DFT results

crystal & symmetry & case & theory & remark & result \\
\hline
TiTaNbN3 & C2 & - & SCAN & - & electronic density of states near the Fermi level (within about 0.4 eV) 0.395 states/eV per atom \\
PdBe & Pm-3m & in the unit cell of MnPd & DFT (PBE) & - & electronic density of states near the Fermi level (within about 0.4 eV) 0.425 states/eV per atom; direction-averaged ωp 6.493 eV; ⟨ρλ⟩ (orientational average) 8.626 10⁻¹⁶ Ω m² \\
cubic FeBaO3 & Pm-3m & FM spin arrangement & DFT (LDA) & - & electronic density of states near the Fermi level (within about 0.4 eV) 0.255 states/eV per atom; degree of spin polarisation around EF -19.79 %; highest spin magnetic moment among all atomic sites 2.598 μB \\
NbTi5N6 & P-3m1 & +2.25% strain applied along the [1-100] axis & DFT (PBEsol) & - & electronic density of states near the Fermi level (within about 0.4 eV) 0.432 states/eV per atom; energy difference ΔE with respect to the unstrained lattice 6.109 meV per atom; stress along the uniaxial loading direction (positive for tension) 9.082 GPa \\
Ni3Pt2CoSi6 & P4mm & (001) in-plane biaxial strain of -1% & LDA (VWN) & - & electronic density of states near the Fermi level (within about 0.4 eV) 0.284 states/eV per atom \\
WNb3Te8 & Imm2 & - & rev-vdW-DF2 & doubtful & electronic density of states near the Fermi level (within about 0.4 eV) 0.654 states/eV per atom \\
Na2FeCdAs2 & P-4m2 & no spin & DFT (PBE) & - & electronic density of states near the Fermi level (within about 0.4 eV) 1.050 states/eV per atom \\
Cr3SiO8 & Pmmm & - & DFT (PBEsol) & - & electronic density of states near the Fermi level (within about 0.4 eV) 0.322 states/eV per atom; degree of spin polarisation around EF 98.16 %; highest spin magnetic moment among all atomic sites 2.100 μB \\
ReMo3S8 & Pm & (001) in-plane biaxial strain of -0.8% & GFN1-xTB (tight binding) & doubtful: it relaxed to a cell whose proportions differ from the given one's by over 8% & electronic density of states near the Fermi level (within about 0.4 eV) 0.231 states/eV per atom; energy difference ΔE with respect to the unstrained lattice 1.351 meV per atom; average in-plane normal stress (+ tensile, − compressive) -1.471 GPa \\
SnSi11 & P3m1 & (0001) in-plane biaxial strain of -0.75% & rSCAN & - & electronic density of states near the Fermi level (within about 0.4 eV) 0.061 states/eV per atom \\
Pb3HfNb2O9 & Cmmm & +1% biaxial strain in the (001) plane & DFT (PBEsol) & - & electronic density of states near the Fermi level (within about 0.4 eV) 0.315 states/eV per atom; energy difference ΔE with respect to the unstrained lattice 2.970 meV per atom; average in-plane normal stress (+ tensile, − compressive) 3.666 GPa \\
Zn17Lu2 & R-3m & (0001) in-plane biaxial strain of +2.4% & DFT (LDA) & - & electronic density of states near the Fermi level (within about 0.4 eV) 0.242 states/eV per atom \\
ReMo3S6Se2 & Cm & under +1.5% shear between [100] and [010] & optB88-vdW & - & electronic density of states near the Fermi level (within about 0.4 eV) 0.280 states/eV per atom \\
Ni6GeSi5 & Pmm2 & - & DFT (PBEsol) & - & electronic density of states near the Fermi level (within about 0.4 eV) 0.284 states/eV per atom \\
Ga4B2N3Sb3 & Cm & - & rSCAN & doubtful & electronic density of states near the Fermi level (within about 0.4 eV) 0.235 states/eV per atom \\
Ga3B3N5As & P3m1 & at 2 GPa & DFT (r2SCAN) & - & electronic density of states near the Fermi level (within about 0.4 eV) 0.110 states/eV per atom \\